First-principles data

DFT-HSE06 gives ScTiNi in P-62m (remark: doubtful: it includes the strain energy of another functional's geometry) a formation energy of -0.3 eV per atom. DFT-PBEsol predicts that Ti<sub>3</sub>Pd<sub>2</sub>Ni<sub>2</sub>P<sub>4</sub> in Pm has a formation energy of -1.0 eV per atom.